First-principles data

* MoHCp2 adsorbed on Mo(321): rev-vdW-DF2 (remark: some starts fell apart, so it may be short-lived) net Bader charge on the adsorbate -1.89 e, work function change on adsorption (one adsorbate per 1.67 nm²) -0.62 eV, highest harmonic wavenumber of the adsorbate 3130 cm-1
* COOH on MeCp-covered Ir(111) (MeCp coverage 1.9 nm⁻²), simulation cell of 1.61 nm² in the surface plane: rev-vdW-DF2 net Bader charge on the adsorbate -0.34 e, work function change on adsorption 0.07 eV, highest harmonic wavenumber of the adsorbate 3525 cm-1
* CO adsorbed on Ru(0001) precovered with 7.9 O per nm², 1.02 nm² cell: rev-vdW-DF2 net Bader charge on the adsorbate -0.13 e, work function change on adsorption 0.10 eV, highest harmonic wavenumber of the adsorbate 2000 cm-1
* Hf(OtBu)4 adsorbed on 4H-SiC(0001), with one OH on each top Si atom, intact molecule, surface coverage 0.56 nm^-2: r2SCAN+rVV10 (remark: an idealized termination) net Bader charge on the adsorbate 0.03 e, vacuum level shift on adsorption -0.03 eV
* SiI₄(ads) on surface-fluorinated α-phase Al₂O₃(0001) with 15.3 bridging F per 100 Å², intact molecule, surface coverage 0.73 nm^-2: r2SCAN+rVV10 net Bader charge on the adsorbate 0.05 e, vacuum level shift on adsorption 0.02 eV
* OH_ads on rhodium (111): rev-vdW-DF2 net Bader charge on the adsorbate -0.46 e, work function change on adsorption (one adsorbate per 1.01 nm²) -0.46 eV, highest harmonic wavenumber of the adsorbate 3630 cm-1
* Cl₂ on O-capped TiN(111), one full O layer on the next layer's N sites, intact molecule, surface coverage 1.08 nm^-2: r2SCAN+rVV10 (remark: an idealized termination; at best metastable, as a reacted form is lower in r2SCAN+rVV10) net Bader charge on the adsorbate 0.01 e, work function change on adsorption -0.03 eV
* SiI₄ adsorbate on the (101) surface of α-cristobalite SiO₂ with a single silanol coverage of 4.9 per nm², intact molecule, surface coverage 0.61 nm^-2: r2SCAN+rVV10 net Bader charge on the adsorbate 0.09 e, vacuum level shift on adsorption -0.29 eV